Calculated properties

Task: estimate the MACE-MPA-0 (machine-learned potential) result for LaPO4 in I41/a.
Answer: C44 41.30 GPa, polycrystalline Poisson's ratio ν (Hill average) 0.367, aggregate compressional wave velocity VP 6.170 km s⁻¹, transverse wave speed cT in a polycrystalline solid 2.826 km s⁻¹ and Debye temperature ΘD from the average sound velocity 407.7 K
In experiments on LaPO4 (monazite, P21/c), the Poisson's ratio is 0.28.

Task: estimate the HSE06 result for MgHgGe2P4 in I-4.
Answer: cell volume per atom 22.1 Å³ per atom